We ran r²SCAN on Cu (fcc) sigma-9 (221)[1-10] symmetric tilt boundary containing Au (substituting for Cu 2.2 Å from the boundary plane, one solute atom per 0.77 nm²) (remark: this method missed its lab check) and found that its ΔE_seg (bulk Cu substitutional reference, negative = exothermic segregation) is -0.11 eV.